DFT results

| crystal | case | functional | remark | scatter (1σ) of the core-level Ga 2p binding-energy shift (over 17 sites where that is Ga) [eV] |
|---|---|---|---|---|
| amorphous InGaZnO4 of low density (4.75 g/cm³) | nearest metal to an H on metal at an O vacancy holding one H (charge -1; with two electrons trapped on metals) | r²SCAN ΔSCF | not checked against measurements; a learned potential made the glass; most sites may ionize in a larger cell; some sites include a lasting rearrangement of the glass; most sites are probably less stable than at charge +1 | 0.27 |